{"compound": "polar orthorhombic (Pca21) ZrO2 with Nb on 12.5% of the cation sites and compensating vacancies on 3.12% of the cation sites", "system": "stress-free, one quasi-random Zr27Nb4O64 cell, uniform polarization reversal with oxygen crossing the cation planes, through Pbcm", "method": "r2SCAN+rVV10", "volume per cation at the transition state [Å^3]": 32.80, "computed band gap E_g (at the transition state) [eV]": 3.45}
{"compound": "polar Pca2₁ phase of ZrO₂ with 9.38 cat.% Mn and compensating vacancies on 4.69% of O sites", "system": "zero stress, one Zr₂₉Mn₃O₆₁ special quasirandom structure (SQS)", "method": "r2SCAN+rVV10", "remark": "a more distorted form of the stress-free polar phase is lower", "average volume per cation [Å^3]": 33.79, "d_polar, anion average, referenced to fluorite sites [angstrom]": 0.228, "N↑ − N↓ spin moment per cell, starting from parallel spins [Bohr magnetons]": 15}
{"compound": "wurtzite ZnO with Mg on 50% of the cation sites", "system": "(0001) film at -2% biaxial strain, one quasi-random Zn24Mg24O48 cell", "method": "r2SCAN+rVV10", "average volume per cation [Å^3]": 22.99, "axial ratio": 1.648, "mean u parameter": 0.3748, "(σ_xx + σ_yy)/2 with z along the plane normal, tensile positive [GPa]": -4.4}
{"compound": "wurtzite ZnO with Sc on 4.17% of the cation sites and compensating vacancies on 2.08% of the cation sites", "system": "stress-free, one quasi-random Zn45Sc2O48 cell, uniform polarization reversal through the layered hexagonal structure", "method": "r2SCAN+rVV10", "volume per cation at the transition state [Å^3]": 22.55, "transition-state c/a ratio": 1.304, "computed band gap E_g (at the transition state) [eV]": 1.48}
{"compound": "wurtzite GaN with Y on 16.7% of the cation sites", "system": "(0001) film at -1% biaxial strain, one quasi-random Ga40Y8N48 cell", "method": "r2SCAN+rVV10", "average volume per cation [Å^3]": 24.21, "axial ratio": 1.627, "mean u parameter": 0.3785, "(σ_xx + σ_yy)/2 with z along the plane normal, tensile positive [GPa]": -3.4}
{"compound": "wurtzite GaN with 50% Gd on the cation sublattice", "system": "stress-free, one Ga₂₄Gd₂₄N₄₈ SQS, homogeneous ferroelectric reversal along the path through the layered-hexagonal nonpolar reference", "method": "r2SCAN+rVV10", "remark": "4f levels left out", "volume per cation at the transition state [Å^3]": 29.09, "transition-state c/a ratio": 1.340, "computed band gap E_g (at the transition state) [eV]": 1.40}
{"compound": "zinc blende GaN with Sb on 8.33% of the cation sites", "system": "stress-free, one quasi-random Ga44Sb4N48 cell", "method": "r2SCAN+rVV10", "average volume per cation [Å^3]": 23.44}
{"compound": "(Mg, Zr) co-doped layered hexagonal GaN with 8.33% Mg and 8.33% Zr on the cation sites, layers held flat", "system": "zero stress, one Ga₄₀Mg₄Zr₄N₄₈ special quasirandom structure (SQS)", "method": "r2SCAN+rVV10", "average volume per cation [Å^3]": 22.83, "axial ratio": 1.386}
{"compound": "polar orthorhombic (Pca21) HfO₂", "system": "film orientation (111), -3% biaxial strain, lowest unconstrained path located for switching 32 formula units", "method": "r2SCAN+rVV10", "volume per cation at the transition state [Å^3]": 31.98, "computed band gap E_g (at the transition state) [eV]": 5.01}
{"compound": "Ge-doped tetragonal Hf₀.₅Zr₀.₅O₂ (P42/nmc) with 6.25% of the cation sites substituted", "system": "+1% biaxial strain relative to the polar phase's (001) plane, lowest-energy orientation for this phase, one Hf₁₅Zr₁₅Ge₂O₆₄ SQS cell", "method": "r2SCAN+rVV10", "remark": "the tetragonal cell is distorted, and is tetragonal only on average", "average volume per cation [Å^3]": 33.95, "(σ_xx + σ_yy)/2 with z along the plane normal, tensile positive [GPa]": 2.7}
{"compound": "wurtzite ZnO with Mg on 66.7% of the cation sites", "system": "stress-free, one quasi-random Mg32Zn16O48 cell, uniform polarization reversal through the layered hexagonal structure", "method": "r2SCAN+rVV10", "volume per cation at the transition state [Å^3]": 22.86, "transition-state c/a ratio": 1.400, "computed band gap E_g (at the transition state) [eV]": 2.95}
{"compound": "Pca2₁ HfO₂ with 6.25% Ti on the cation sites", "system": "(001) film, biaxial strain ε = -3%, one Hf₃₀Ti₂O₆₄ quasirandom cell, lowest-lying unconstrained +P to −P path found, 32 f.u.", "method": "r2SCAN+rVV10", "volume per cation at the transition state [Å^3]": 31.64, "computed band gap E_g (at the transition state) [eV]": 3.44}
{"compound": "layered hexagonal Al₀.₆₇Sc₀.₃₃N doped with 8.33 cat% Gd, held flat", "system": "zero stress, one Al₂₈Sc₁₆Gd₄N₄₈ special quasirandom structure (SQS)", "method": "r2SCAN+rVV10", "average volume per cation [Å^3]": 23.19, "axial ratio": 1.260}
{"compound": "layered hexagonal AlN doped with 33.3 cat% Er, held flat", "system": "zero stress, one Al₃₂Er₁₆N₄₈ special quasirandom structure (SQS)", "method": "r2SCAN+rVV10", "average volume per cation [Å^3]": 24.09, "axial ratio": 1.289}
{"compound": "Y–Ga co-doped polar o-phase Hf₀.₅Zr₀.₅O₂ (Pca2_1) with Y on 6.25% and Ga on 6.25% of cation sites, compensated by vacancies on 3.12% of O sites", "system": "no applied stress, one quasirandom Hf₁₄Zr₁₄Y₂Ga₂O₆₂ supercell, single-domain homogeneous reversal by way of the T phase (P4_2/nmc)", "method": "r2SCAN+rVV10", "remark": "the tetragonal structure is distorted", "volume per cation at the transition state [Å^3]": 33.90, "computed band gap E_g (at the transition state) [eV]": 3.86}
{"compound": "layered hexagonal GaN doped with 25 cat% B, held flat", "system": "zero stress, one Ga₃₆B₁₂N₄₈ special quasirandom structure (SQS)", "method": "r2SCAN+rVV10", "average volume per cation [Å^3]": 21.20, "axial ratio": 1.709}